CoPd (space group R-3m), (11-20) surface, 6.7 Å film | DFT (PBE) | work function φ 4.5 eV
β-Ga2Se3 (010) surface, 12.0 Å thick layer | DFT (PBE) | average nearest-neighbor distance ⟨dNN⟩ 2.401 Å | extent of the slab's atomic coordinates along the surface normal 10.34 Å | closest atom–atom distance 2.343 Å
ordered K0.5Na0.5Au (110) surface (space group No. 123), 10.7 Å thick layer | RPBE | work function φ 2.5 eV
1T-TiSe2 (space group No. 164) | PET-OMat-S (machine-learned potential) (remark: doubtful: it includes the strain energy of another functional's geometry) | ΔEf -1.1 eV per atom
Mg2CdO3 (space group No. 71) | DFT (PBE) | length of lattice vector a 3.118 Å | b-axis lattice constant 4.502 Å | cell length c 9.484 Å
C11b FeAl2, substitutional tin on the aluminum site (Sn_Al), 1 of 18 replaced | DFT (PBEsol) | length of lattice vector a 3.007 Å | cell length c 8.473 Å | average distance from the dopant site to its 14 nearest neighbors 2.768 Å | relative change in mean atomic volume 2.377 %
B2 LuAu (space group Pm-3m), (110) surface, 12.3 Å film | DFT (r2SCAN) | work function φ 3.6 eV
ordered PbS0.25Se0.5Te0.25 (space group No. 8), freestanding sheet, layer number N = 1 | rev-vdW-DF2 | energy of cleavage 0.4 J/m²
FePd (10-10) surface (space group No. 194), 9.2 Å thick layer | DFT (PBEsol) | average nearest-neighbor distance ⟨dNN⟩ 2.562 Å | extent of the slab's atomic coordinates along the surface normal 7.940 Å | closest atom–atom distance 2.472 Å
BaNb3O6 (space group No. 160) | DFT (r2SCAN) | electronic density of states near the Fermi level (within about 0.4 eV) 0.368 states/eV per atom
InAlN2 (space group P3m1), Sn substituting for Al, 1 in 9 | DFT (LDA) | length of lattice vector a 3.309 Å | cell length c 5.456 Å | average distance from the dopant site to its 4 nearest neighbors 2.120 Å | relative change in mean atomic volume 2.450 %
V2CoNiSi8 (space group C2/m) | DFT (PBE) | electronic density of states near the Fermi level (within about 0.4 eV) 0.479 states/eV per atom
ScInN2 (space group P2/m) | DFT (PBEsol) | Hill shear modulus 113.3 GPa | aggregate Young's modulus Y (VRH) 284.8 GPa | Poisson's ratio νH in the Hill approximation 0.257
BiSbS2I2 (space group No. 31), freestanding sheet, 2 ML | PBE+D3(BJ) | CBM depth below vacuum 4.0 eV
Sc2CO (10-10) surface (space group No. 166), 3.7 Å thick layer | DFT (r2SCAN) | average nearest-neighbor distance ⟨dNN⟩ 2.093 Å | extent of the slab's atomic coordinates along the surface normal 4.352 Å | closest atom–atom distance 2.013 Å
ordered CuIn0.5Al0.5O2 (10-10) surface (space group No. 164), 10.6 Å thick layer | DFT (r2SCAN) | average nearest-neighbor distance ⟨dNN⟩ 1.883 Å | extent of the slab's atomic coordinates along the surface normal 10.40 Å | closest atom–atom distance 1.815 Å